orthorhombic MnCoSi (Pnma) (+2% biaxial strain in the (001) plane) was studied in PBEsol, where its d_max from Si to its first coordination shell equals 2.549 Å and its (001) out-of-plane strain equals -1.506 %.

Within HSE06, thortveitite-type Sc2Si2O7 (at 7.5 GPa) is found to have a d_max from Si to its first coordination shell of 1.620 Å and a relative volume change of -4.006 %.

Within r²SCAN, SnSiGeO6 (P1) (+0.8% isotropic strain within the (010) plane) is found to have a d_max from Si to its first coordination shell of 1.637 Å and a (010) out-of-plane strain of -0.862 %.

Within HSE06, orthorhombic BeSiN2 (Pna21) is found to have a d_max from Si to its first coordination shell of 1.747 Å.

Within r²SCAN+rVV10, SnSi4C3Ge2 (Imm2) (+0.5% biaxial strain in the (100) plane) is found to have a d_max from Si to its first coordination shell of 1.916 Å and a (100) out-of-plane strain of -0.194 %.

Within HSE06, ordered Ge3Sn0.5Si1.5C3 (Pm) (+2% isotropic strain within the (001) plane) is found to have a d_max from Si to its first coordination shell of 2.060 Å and a (001) out-of-plane strain of -0.604 %.

Within r²SCAN, C2Si3 (Imma) (at 3 GPa) is found to have a d_max from Si to its first coordination shell of 1.895 Å and a relative volume change of -1.932 %.

Within PBEsol, orthorhombic tridymite (SiO2) (C2221) is found to have a d_max from Si to its first coordination shell of 1.621 Å.